crystal	space group	system	functional	remark	result
TiMoSe4	P-6m2	under uniaxial strain of +1% in the [0001] direction	PBE+D3(BJ)	-	strain energy per atom 0.172 meV/atom; axial stress under uniaxial loading (tensile positive) 0.516 GPa
WSTe	-	nanosheet	GGA-PBEsol	doubtful	electron affinity (EA) 4.4 eV
Al2PAs	R3m	-	DFT-LDA	-	V/N 21 Å³ per atom
CdMnS2	Cm	-	PET-OMat-S (machine-learned potential)	-	incompressibility 56 GPa